DFT results

SOGGA11 run on TiMoSe3Te (P3m1), Te_Se⁰ defect (site 3 of 3), 24-atom supercell, referenced to the pure elements (remark: doubtful: it includes the strain energy of another functional's geometry) finished: E_form = 0.50 eV
SevenNet-l3i5 (machine-learned potential) run on CoGaGe(1 0 0) surface (P4/nmm), 9.8 Å thick film finished: surface energy γ = 0.79 J m⁻²
DFT-HSE06 run on Ta3WRu2, (101) film, about 9 Å thick ({310} on the underlying cubic axes), with Cu for the outermost Ru finished: near-Fermi-level density of states (DOS, window half-width ≈ 0.2 eV) = 0.520 states/eV per atom
DFT-PBEsol run on GeSi8C (Imm2), Ge_i⁰ defect, supercell of 50 atoms finished: near-Fermi-level density of states (DOS, window half-width ≈ 0.4 eV) = 0.059 states/eV per atom
r²SCAN+D3(BJ)-ATM run on La8PtGe5 (I-4), Sb_Ge defect (site 2 of 2), sublattice concentration 1/10 finished: theoretical E_LUMO − E_HOMO = 0.000 eV
DFT (LDA) run on InGa2N2As (P3m1), As_In⁰ defect (site 1 of 2), 48-atom supercell, referenced to the pure elements (remark: doubtful: it includes the strain energy of another functional's geometry) finished: E_form = 2.43 eV
DFT-r2SCAN run on Hf2ZrMo3N6(10-10) surface (P-62m), 8.8 Å thick film finished: near-Fermi-level density of states (DOS, window half-width ≈ 0.2 eV) = 0.451 states/eV per atom
DFT-HSE06 run on Sr3Ga4(1 0 0) surface (Immm), 4.3 Å thick film finished: theoretical band-gap energy = 0.00 eV
DFT-r2SCAN run on Na2TaBiO6 (R3), Mo_Ta defect, Mo doping level: 14.3% finished: theoretical largest spacing between adjacent energy levels near the Fermi level = 1.514 eV, theoretical E_LUMO − E_HOMO = 0.000 eV
HISS run on Hf3Ti2TaN6 (C2/m) finished: near-Fermi-level density of states (DOS, window half-width ≈ 0.4 eV) = 0.309 states/eV per atom
DFT-HSE06 run on Au5Ag (Cmmm) (remark: doubtful: it includes the strain energy of another functional's geometry) finished: formation energy per atom = -0.03 eV/atom
HISS run on MnNi2Zn(1 1 0) surface (Fm-3m), 4.0 Å thick film finished: theoretical band-gap energy = 0.00 eV